crystal  symmetry  method  remark  position of the strongest IR band [1/cm]
P4S3  Pnma, No. 62  r2SCAN+D4  with a line 95% as strong at 405 cm⁻¹  424
In2Ag2TeSe3  C2, No. 5  r2SCAN+rVV10  with a line 92% as strong at 208 cm⁻¹  192
GaTaO4  I41md  r2SCAN+U  with a line 86% as strong at 495 cm⁻¹  226